Simulation summary

Task: estimate the r2SCAN meta-GGA result for Cs2Li2CeO4 (space group C2/m).
Answer: volume 16.7 Å³/atom

Q: What does r2SCAN meta-GGA give for Sr3GaAlSi2 (space group Imm2)?
A: The volume is 27.4 Å³/atom.

Task: estimate the r2SCAN meta-GGA result for LiBiP2O7 (space group P2_1).
Answer: volume 13.3 Å³/atom

Task: estimate the r2SCAN meta-GGA result for Na3Y3TeS8 (space group R-3m).
Answer: volume 24.1 Å³/atom

Q: What does r2SCAN meta-GGA give for La3Co2Zn9 (space group Immm)?
A: The volume is 18.7 Å³/atom.

Task: estimate the r2SCAN+rVV10 result for HgV4Te8 (space group F-43m).
Answer: volume 26.7 Å³/atom

Q: What does r2SCAN meta-GGA give for Zr5Co2Ni (space group I4/mcm)?
A: The volume is 18.0 Å³/atom.

Task: estimate the r2SCAN+U result for Rb2NpBr2Cl4 (space group I4/mmm).
Answer: volume 33.6 Å³/atom